PBEsol gives Bi2Si2O7 [C2/m] (+0.5% biaxial strain in the (001) plane) a direction-averaged hole mass m$_h$ (harmonic mean) of 0.892 m_e, an E$_{strained}$ − E$_{unstrained}$ of 0.248 meV atom⁻¹ and an average of the two in-plane principal stresses (tension taken as positive) of 0.746 GPa.
PBEsol predicts that CdZn$_3$O$_4$ [Cm, monoclinic] (with the lattice vectors of MgZn$_3$O$_4$) has a direction-averaged hole mass m$_h$ (harmonic mean) of 0.257 m_e.
PBEsol gives Zn$_3$Cd$_5$S$_8$ [Pm, monoclinic] a direction-averaged hole mass m$_h$ (harmonic mean) of 0.361 m_e.
r²SCAN predicts that In3Al2As4Sb [R3m] has a direction-averaged hole mass m$_h$ (harmonic mean) of 0.132 m_e.
MS2 gives Zn$_2$Pb$_2$SSe$_2$Te [Amm2, orthorhombic] (remark: doubtful) a direction-averaged hole mass m$_h$ (harmonic mean) of 0.610 m_e.
r²SCAN+D3(BJ) gives In3Al2AsSb4 [Imm2] a direction-averaged hole mass m$_h$ (harmonic mean) of 0.115 m_e.
r²SCAN predicts that OsAsSe [P21/c] has a direction-averaged hole mass m$_h$ (harmonic mean) of 1.222 m_e.
GAM gives Cs$_2$AuBi [Cmcm, orthorhombic] (+3% biaxial strain in (100), no Poisson relaxation) (remark: doubtful) a direction-averaged hole mass m$_h$ (harmonic mean) of 1.201 m_e.
mBJ predicts that B2SbAs [P-4m2] has a direction-averaged hole mass m$_h$ (harmonic mean) of 0.263 m_e.
r²SCAN predicts that In$_2$O$_3$ [Cmc2$_1$, orthorhombic] (remark: doubtful) has a direction-averaged hole mass m$_h$ (harmonic mean) of 2.618 m_e.
r²SCAN predicts that Mg$_3$ZnSeS$_2$Te [C2, monoclinic] has a direction-averaged hole mass m$_h$ (harmonic mean) of 0.643 m_e and an energy relative to the Pmm2 ordering with 57% unlike pairs of -2.661 meV atom⁻¹.
PBEsol predicts that Zn$_2$SiO$_4$ [I-42d, tetragonal] (-1% uniaxial strain parallel to [001]) (remark: doubtful) has a direction-averaged hole mass m$_h$ (harmonic mean) of 2.703 m_e.
HSE06+D3 gives Cl [I-43m] a direction-averaged hole mass m$_h$ (harmonic mean) of 3.002 m_e.
rVV10 gives C$_6$H$_{16}$O$_{14}$ [P-1, triclinic] (-0.5% equibiaxial strain in (001)) a direction-averaged hole mass m$_h$ (harmonic mean) of 1.848 m_e.
HSE06 predicts that BaSrYVO$_6$ [I-4, tetragonal] (remark: doubtful: two programs disagree under PBEsol) has a direction-averaged hole mass m$_h$ (harmonic mean) of 1.947 m_e.
GLLB-SC predicts that Hf2Zr2S5Se3 [Pm] has a direction-averaged hole mass m$_h$ (harmonic mean) of 0.340 m_e.